Ge2As2Se (Cmc21) (temperature: 600, bands: hse06, carriers: electrons, doping: 19) was studied in AMSET without the carriers' screening of phonons (r2SCAN's bands fitted to HSE06's, with spin-orbit coupling), where its AMSET-predicted Seebeck coefficient α at 600 K for 10¹⁹ cm⁻³ electron doping equals -402 uV/K, its AMSET-calculated power factor (PF) at 600 K, maximised over electron concentration equals 60.6 μW/(cm K²), its peak n-type thermoelectric power factor S²σ at 600 K along the most favorable axis, from AMSET equals 103.5 μW/(cm K²), its AMSET peak σS² along the most favourable axis divided by σS² along the least favourable axis at equal n-type doping and 600 K equals 2.8 and its zT_max (n-type, 600 K, assumed κ$_{lat}$) equals 1.53.

the (100) MoZnO$_4$ surface (I$\bar{4}$) was studied in DFT (r2SCAN), where its surface energy per unit area equals 0.34 J/m².

AlFeK$_2$O$_4$ (I$\bar{4}$) was studied in r2SCAN+U, where its calculated energy gap equals 3.46 eV.

Within a fit to the RPA's screening (on r2SCAN's bands), Li8Mg4Hg3ZnP8 (P-4) is found to have an inverse screening length μ of 1.18 Å⁻¹.